When GaCl in Cmcm (+1.6% [001] uniaxial strain, lateral dimensions fixed) is calculated with rVV10, the ΔE vs. the undeformed cell is 1.269 meV/atom and the stress along the uniaxial loading direction (positive for tension) is 0.929 GPa.
When Gd3AlC in Pm-3m (-3.6% biaxial strain in the (001) plane) is calculated with SevenNet-0 (machine-learned potential), the ΔE vs. the undeformed cell is 35.01 meV/atom and the mean in-plane stress σ_∥ (positive = tensile) is -7.109 GPa.
When NaBC in P6_3/mmc (biaxially strained by -3% in the (0001) plane) is calculated with PBEsol, the ΔE vs. the undeformed cell is 33.01 meV/atom and the mean in-plane stress σ_∥ (positive = tensile) is -19.74 GPa.
We ran vdW-DF-cx on 2H-WS2 in P63/mmc (+2.25% uniaxial strain along [11-20]) and found that its ΔE vs. the undeformed cell is 6.149 meV/atom and its stress along the uniaxial loading direction (positive for tension) is 4.868 GPa.
When Zn2Hg4Se5Te in P3m1 (+1% biaxial strain in the (10-10) plane) is calculated with PBEsol, the ΔE vs. the undeformed cell is 1.173 meV/atom and the mean in-plane stress σ_∥ (positive = tensile) is 0.718 GPa.
When ordered Si0.5Ge0.25Sn0.25 in Fmm2 (+1% strain applied along the [001] axis) is calculated with HSE06 (remark: doubtful: the k-mesh, or the interpolation on it, may be too coarse), the ΔE vs. the undeformed cell is 0.965 meV/atom and the stress along the uniaxial loading direction (positive for tension) is 1.142 GPa.
We ran PBEsol on SnAg2MgSe4 in I-42m (biaxially strained by +1% in the (100) plane) and found that its ΔE vs. the undeformed cell is 0.546 meV/atom and its mean in-plane stress σ_∥ (positive = tensile) is 0.335 GPa.
We ran PBEsol on Pt2P3N in P2_1 (-1.5% strain applied along the [010] axis) and found that its ΔE vs. the undeformed cell is 3.630 meV/atom and its stress along the uniaxial loading direction (positive for tension) is -5.626 GPa.
We ran SevenNet-l3i5 (machine-learned potential) on Cs2Sr2PBi in P4mm (+3% biaxial strain in the (100) plane, other dimensions held) and found that its ΔE vs. the undeformed cell is 9.667 meV/atom and its mean in-plane stress σ_∥ (positive = tensile) is 0.926 GPa.
When GaCuMg4 in I422 (biaxially strained by +1.5% in the (100) plane) is calculated with HSE03 (remark: doubtful), the ΔE vs. the undeformed cell is 0.948 meV/atom.
We ran MACE-MPA-0+D3(BJ) (machine-learned potential) on ordered Al0.5In0.5SiS3 in Cm (+2.4% [100] uniaxial strain, lateral dimensions fixed) and found that its ΔE vs. the undeformed cell is 1.876 meV/atom and its stress along the uniaxial loading direction (positive for tension) is 1.087 GPa.
We ran GFN1-xTB (tight binding) on beta-Ga2O3 (-0.8% strain applied along the [100] axis) and found that its ΔE vs. the undeformed cell is 0.208 meV/atom and its stress along the uniaxial loading direction (positive for tension) is -0.820 GPa.
We ran PET-MAD-S 1.6 (machine-learned potential) on SrY2F8 in C2/m (-1.5% uniaxial strain along [001]) and found that its ΔE vs. the undeformed cell is 1.346 meV/atom and its stress along the uniaxial loading direction (positive for tension) is -2.202 GPa.
When Cu2SrSiS3Se in P1 (biaxially strained by +1.6% in the (001) plane) is calculated with r²SCAN, the ΔE vs. the undeformed cell is 4.253 meV/atom and the mean in-plane stress σ_∥ (positive = tensile) is 1.988 GPa.
We ran PET-OMat-S (machine-learned potential) on ordered AlP0.6Sb0.4 in R3m (biaxially strained by -1.5% in the (10-10) plane) and found that its ΔE vs. the undeformed cell is 4.433 meV/atom and its mean in-plane stress σ_∥ (positive = tensile) is -1.973 GPa.
We ran PBEsol on BaSe3 in P-42_1m (+2.4% strain applied along the [100] axis) and found that its ΔE vs. the undeformed cell is 1.676 meV/atom and its stress along the uniaxial loading direction (positive for tension) is 0.822 GPa.